First-principles data

* Rb2GeCl5F in I4mm: HSE06 hybrid DFT theoretical min. direct gap 3.77 eV, theoretical energy gap including spin-orbit interaction 3.77 eV